According to DFT-LDA, zinc-blende-type Zn₀.₆₇Mg₀.₃₃O alloyed with Ga, with cation-site fractions of 8.33% Ga and 4.17% compensating vacancies (fully relaxed, single Zn₂₆Mg₁₆Ga₄O₄₈ SQS) (remark: not checked against measurements) has an E − Ewz of 30.9 meV per formula unit.

According to DFT (PBEsol), the palladium–vacancy pair in W (tungsten) (in the energetically most favorable arrangement on its migration route) (remark: this method missed its lab check) has a V_rel of -6.8 Å³.